Calculated properties

r2SCAN on r2SCAN+rVV10 geometries run on free-standing (010) slab of nonpolar orthorhombic (Pbcn) ZrO2 with 4 cation layers, indexed on a 5.0 × 5.6 × 5.2 Å cell, bare (remark: not checked against measurements; the Pbcn crystal isn't quite a minimum; it may have no barrier to the lower form; only metastable) finished: surface energy (mean of both faces) = 2.6 J/m2, energy relative to the bulk monoclinic (P21/c) phase = 1177.3 meV per cation, magnitude of the difference between its faces' vacuum levels = 0.01 eV
r2SCAN+rVV10 run on antipolar Pbca Hf0.5Zr0.5O2 (210) slab in vacuum (5 cation layers), indexed on a 10.0 × 5.2 × 5.1 Å cell, Hf and Zr in alternate planes, bare (remark: not checked against measurements) finished: surface energy (mean of both faces) = 2.0 J/m2, energy relative to the bulk monoclinic (P21/c) phase = 960.8 meV per cation, energy of the crystal that it was cut from relative to the bulk monoclinic (P21/c) phase = 22.0 meV per cation, magnitude of the difference between its faces' vacuum levels = 0.20 eV
r2SCAN+rVV10 run on vacuum-separated HfO2 (111) slab containing 2 cation planes and constructed from the cubic structure (space group Fm-3m), bare (remark: not checked against measurements) finished: surface energy (mean of both faces) = 1.3 J/m2, energy relative to the bulk monoclinic (P21/c) phase = 1094.6 meV per cation, energy of the crystal that it was cut from relative to the bulk monoclinic (P21/c) phase = 203.1 meV per cation, magnitude of the difference between its faces' vacuum levels = 0.00 eV